First-principles data

When zb-GaN:Sr,Sn with Sr on 8.33% and Sn on 8.33% of cation sites (no applied stress, one SQS realization with cell contents Ga40Sr4Sn4N48) is calculated with DFT-PBEsol (remark: not checked against measurements), the lattice constant a is 4.615 Å. We ran hybrid DFT (HSE06) on Ru on In's site in bixbyite In2O3 (space group Ia-3) (in its lowest form at each charge) (remark: the supercell may bias an open shell's anisotropy; not checked against measurements) and found that its transition level above the valence band top at a hydrostatic volume change of -1.5% (+2/+1) is 1.297 eV, its transition level above the valence band top at a hydrostatic volume change of +1.5% (+2/+1) is 1.353 eV, its transition level above the valence band top at -2% biaxial strain in the (001) plane in the most favourable orientation (+2/+1) is 1.233 eV, its transition level above the valence band top at +2% biaxial strain in the (001) plane in the most favourable orientation (+2/+1) is 1.305 eV, its transition level above the valence band top at -1% strain under uniaxial stress along [110] in the most favourable orientation (+2/+1) is 1.320 eV and its transition level above the valence band top at +1% strain under uniaxial stress along [110] in the most favourable orientation (+2/+1) is 1.343 eV.